crystal; system; functional; breaking Ru-C bond distance at the TS [Å]; absolute value of the transition-state imaginary frequency, frozen slab [cm⁻¹]; net adsorbate charge at the transition state from Bader analysis [e]; ZPE correction to the forward barrier [eV]
the reaction Ru(cod)(CO)2* → Ru(cod)(CO)* + CO* on Ru(0001); cod: 1,5-cyclooctadiene; rev-vdW-DF2; 2.83; 35; -0.35; -0.04